We ran SCAN+rVV10 on hR24-WB3 (R-3m) and found that its mean atomic volume is 9.0 Å³ per atom.

When layered perovskite Sr2MoO4 (I4/mmm) (+2% uniaxial strain along [001], other dimensions held) is calculated with PBEsol+DMFT, the largest persistent d-electron local moment in the paramagnet is 0.795 μB, the largest instantaneous d-electron local moment is 1.835 μB and the mass enhancement m*/m is 1.937.